[r²SCAN] Ni2Al3Si (I4/mmm, #139): computed band gap = 0.00 eV
[HSE] HfSb2O5 (Pbcn): computed band gap = 3.25 eV
[r²SCANh] Ag15Al8RhB8Se32 (P-4, #81): computed band gap = 1.55 eV
[HSE] Zr2TiGeO8 (I-42m): computed band gap = 3.97 eV
[HSE] V2O5 (P4/nmm, #129): computed band gap = 2.58 eV; vs experiment: V2O5 (Pmmn): band gap = 2.23 eV
[r²SCAN] Ru2Ir3B3 (P-6m2, #187): computed band gap = 0.00 eV
[HSE] Rb3Zr2I7 (C2/c, #15): computed band gap = 1.02 eV
[HSE] Mg22SnTe24 (P1, #1): computed band gap = 1.01 eV
[HSE] CuGe3Se4 (R-3m, #166): computed band gap = 0.00 eV
[HSE] ordered CaSn0.5Ge0.5Te2 (R-3m, #166): computed band gap = 1.59 eV
[r²SCAN] Ti3NbC3N (Pm-3m, #221): computed band gap = 0.00 eV
[HSE] ordered InSb0.25P0.75 (P-43m, #215): computed band gap = 0.67 eV
[r²SCAN] CsSrRu4Ge2As2 (P4/mmm, #123): computed band gap = 0.00 eV
[HSEsol] Mg3HgTe4 (P-43m): computed band gap = 1.97 eV
[r²SCAN+U] Na3Dy4AgCu24O32 (Im-3, #204) (remark: 4f levels left out): computed band gap = 0.73 eV
[QSGW] CdBeSe2 (I-42d, #122): computed band gap = 3.68 eV